Formula; Symmetry; Functional; Result
hexagonal KCd2Zn2Sb3; P63/mmc; r²SCAN+rVV10; "density 5.45 g/cm³; cohesive energy 2.12 eV/atom"
hexagonal Sm3TiBi5; P63/mcm; r²SCAN+rVV10; volume 27.7 Å³/atom
2H-AuAlO2; P63/mmc; HSE06; computed band gap 1.88 eV
Na2TeI6; R-3; HSE06; computed band gap 2.57 eV